DFT results

BaCaTi2O6 (#8) by rigid-ion Morse (force field) (remark: doubtful) → cell volume per atom 12.1 Å³/atom
Mo4S5Se3 (P3m1), neutral S-on-Mo antisite (site 4 of 4), 36-atom cell by PBE+D3(BJ) (remark: doubtful) → total spin magnetic moment of the cell 0.138 Bohr magnetons, largest atomic spin magnetic moment 0.025 Bohr magnetons
RuNiGe2(001) surface (#11), 18.9 Å thick film by PET-OMat-S (machine-learned potential) → surface formation energy 1.44 J m⁻²
SbGaSe2Te (#160), sheet, layer count 3 by r²SCAN+D3(BJ) (remark: doubtful) → vacuum work function 4.19 eV
Al5P3As2, (100) film, slab thickness ca. 8 Å, Miller indices {110} in the underlying cubic lattice, N substitution at the outermost As positions by PBEsol → EA 3.98 eV
K2Pb3P (R-3m) by PET-OMat-S (machine-learned potential) (remark: doubtful: it relaxed to a cell whose proportions differ from the given one's by over 8%) → vt (polycrystal) 1.424 km s⁻¹, Debye temperature from elastic wave velocities 147.3 K
WMoO6 (#103), Ta substitutional on W, 1-in-4 replacement by PBEsol → a-axis length 5.325 angstrom, c lattice constant 7.933 angstrom, mean dopant-site bond length (CN = 5) 1.931 angstrom, change in average atomic volume 4.771 %
orthorhombic divanadium pentoxide (#59), sheet, thickness 1 layer by HSE06 → ionization energy 9.84 eV
YN (yttrium(III) nitride), (001) film, around 12 Å in thickness by LDA (remark: doubtful: the gap is so narrow that the bands may be crossed or inverted) → calculated minimum direct band gap 0.056 eV
Si5C (#44) by PBEsol → density of states within about 0.4 eV of the Fermi energy 0.086 states/eV per atom
MoCoSi(110) surface (#216), 9.8 Å thick film by r2SCAN (remark: doubtful) → density of states within about 0.2 eV of the Fermi energy 0.524 states/eV per atom, spin polarization near the Fermi level 38.52 %
211 MAX phase vanadium aluminium carbide, neutral Al on the vanadium site, 32-atom supercell, elemental reference states by MS2 (remark: doubtful: it includes the strain energy of another functional's geometry) → E_form 1.42 eV
CdB4Sn (#47) by rev-vdW-DF2 → density of states within about 0.4 eV of the Fermi energy 0.260 states/eV per atom
GeSi2O6 (#5), N substitutional on O (site 3 of 3), doped with 2.78% nitrogen by r²SCAN+D3(BJ) → calculated largest gap near EF 2.593 eV, calculated gap between the highest occupied and lowest unoccupied levels 1.966 eV
NbWSe2S2 (P3m1), neutral W vacancy, 24-atom cell, from the pure elements by SevenNet-0 (machine-learned potential) (remark: doubtful: it includes the strain energy of another functional's geometry) → E_form 3.43 eV
Lu2LaYB16 (#6) by MACE-MPA-0 (machine-learned potential) → cell volume per atom 10.2 Å³/atom